First-principles data

r²SCAN+U gives SrCuV$_2$O$_7$ (No. 62) a computed least direct gap of 2.53 eV.

HSE06 hybrid DFT predicts that Ho2CF2 (P-3m1) (remark: 4f levels left out) has a computed least direct gap of 2.13 eV.

r2SCAN meta-GGA predicts that LiSm$_2$MnS$_5$ (No. 36) (remark: 4f levels left out) has a computed least direct gap of 0.67 eV.

HSE06 hybrid DFT gives Li$_2$TiSe$_3$ (No. 12) a computed least direct gap of 1.33 eV, a computed band gap with spin-orbit coupling of 1.02 eV and a computed least direct gap with spin-orbit coupling of 1.31 eV.